Simulation summary

We ran r²SCAN on He at an interstitial site (He(i)) in Hf3Zr6O (Cmc21) and found that its binding energy of a single interstitial He atom is -2.49 eV, its change in cell volume induced by one extra helium atom is 7.4 Å^3 and its change in total magnetization of the cell upon insertion of one He atom is 0.00 μB. When interstitial He in Zr5Al3C (P63/mcm) is calculated with r²SCAN, the binding energy of a single interstitial He atom is -2.23 eV, the change in cell volume induced by one extra helium atom is 7.8 Å^3 and the change in total magnetization of the cell upon insertion of one He atom is 0.00 μB.